First-principles data

transition-state theory on r2SCAN+rVV10 run on non-crystalline SiO2 with 4.1 surface OH groups per square nanometer, MoOF4 adsorbed on a full inhibitor layer of (dimethylamino)trimethylsilane (bound by SiMe3(NMe2) + H* → SiC3H9* + C2H7N; 2.8 per nm²), less one molecule per cell,, 1.45 nm² of surface per supercell (remark: not checked against measurements; one patch of a glass that a learned potential made; the slab has a lower form; with estimated vibrations) finished: Arrhenius parameter E_a of molecular desorption at 400 °C = 0.81 eV, log10 of the attempt frequency for molecular desorption in s⁻¹ at 400 °C = 17.1, decadic logarithm of the molecular desorption rate constant in s⁻¹ at 250 °C = 9.3, decadic logarithm of the molecular desorption rate constant in s⁻¹ at 400 °C = 11.0, decadic logarithm of the molecular desorption rate constant in s⁻¹ at 550 °C = 12.1
transition-state theory on r2SCAN+rVV10 run on clean tungsten (110) surface, (cyclopentadienyl)tris(dimethylamido)hafnium adsorbed on a full inhibitor layer of trimethylamine (bound by NMe3 → C3H8N* + ½ H2; 3.4 per nm²), 1.48 nm² of surface per supercell (remark: not checked against measurements; with estimated vibrations) finished: Arrhenius parameter E_a of molecular desorption at 250 °C = 0.66 eV, log10 of the attempt frequency for molecular desorption in s⁻¹ at 250 °C = 19.1, decadic logarithm of the molecular desorption rate constant in s⁻¹ at 150 °C = 11.3, decadic logarithm of the molecular desorption rate constant in s⁻¹ at 250 °C = 12.8
transition-state theory on r2SCAN+rVV10 run on bare amorphous HfO2, MoCl5 adsorbed on a full inhibitor layer of aniline (bound by aniline → C6H6N* + H*; 1.7 per nm²), less one molecule per cell,, 1.19 nm² cell (remark: not checked against measurements; one patch of a glass that a learned potential made; the reference layer relaxed to a lower form; with estimated vibrations) finished: Arrhenius parameter E_a of molecular desorption at 400 °C = 3.17 eV, log10 of the attempt frequency for molecular desorption in s⁻¹ at 400 °C = 16.8, decadic logarithm of the molecular desorption rate constant in s⁻¹ at 250 °C = -13.8, decadic logarithm of the molecular desorption rate constant in s⁻¹ at 400 °C = -7.0, decadic logarithm of the molecular desorption rate constant in s⁻¹ at 550 °C = -2.7
transition-state theory on HSE06-D3(BJ)//r2SCAN+rVV10 run on amorphous Si3N4 with surface densities of 4.3 NH2 and 4.3 NH per nm², SiH3(NSi2H6) adsorbed, 1.16 nm² of surface per supercell (remark: not checked against measurements; one patch of a glass that a learned potential made; the slab has a lower form) finished: Arrhenius parameter E_a of molecular desorption at 250 °C = 0.80 eV, decadic logarithm of the molecular desorption rate constant in s⁻¹ at 150 °C = 7.9, decadic logarithm of the molecular desorption rate constant in s⁻¹ at 250 °C = 9.8, decadic logarithm of the molecular desorption rate constant in s⁻¹ at 350 °C = 11.0, decadic logarithm of the molecular desorption rate constant in s⁻¹ at 450 °C = 11.9
transition-state theory on optB88-vdW//r2SCAN+rVV10 run on clean ruthenium (0001) surface, tetrakis(dimethylamido)hafnium adsorbed on a full inhibitor layer of thiophene (bound by thiophene → C4H4S*; 2.5 per nm²), 1.57 nm² of surface per supercell (remark: not checked against measurements; with estimated vibrations) finished: Arrhenius parameter E_a of molecular desorption at 250 °C = 1.17 eV, decadic logarithm of the molecular desorption rate constant in s⁻¹ at 150 °C = 9.6, decadic logarithm of the molecular desorption rate constant in s⁻¹ at 250 °C = 12.3
transition-state theory on optB88-vdW//r2SCAN+rVV10 run on clean molybdenum (110) surface, trimethylindium adsorbed on a full inhibitor layer of (dimethylamino)trimethylsilane (bound by SiMe3(NMe2) → SiC5H14N* + ½ H2; 2.0 per nm²), 1.54 nm² of surface per supercell (remark: not checked against measurements; with estimated vibrations) finished: Arrhenius parameter E_a of molecular desorption at 250 °C = 0.42 eV, decadic logarithm of the molecular desorption rate constant in s⁻¹ at 150 °C = 11.3, decadic logarithm of the molecular desorption rate constant in s⁻¹ at 250 °C = 12.2, decadic logarithm of the molecular desorption rate constant in s⁻¹ at 350 °C = 12.9
transition-state theory on optB88-vdW//r2SCAN+rVV10 run on bare noncrystalline Al2O3, tetrakis(ethylmethylamido)hafnium adsorbed, 1.11 nm² of surface per supercell (remark: not checked against measurements; crowded by its periodic images; includes a rearrangement of the surface; one patch of a glass that a learned potential made) finished: Arrhenius parameter E_a of molecular desorption at 250 °C = 4.39 eV, decadic logarithm of the molecular desorption rate constant in s⁻¹ at 150 °C = -28.0, decadic logarithm of the molecular desorption rate constant in s⁻¹ at 250 °C = -18.0, decadic logarithm of the molecular desorption rate constant in s⁻¹ at 350 °C = -11.2, decadic logarithm of the molecular desorption rate constant in s⁻¹ at 450 °C = -6.3